At the PBE0 level, rhombohedral caesium lead fluoride shows a calculated band gap of 5.48 eV.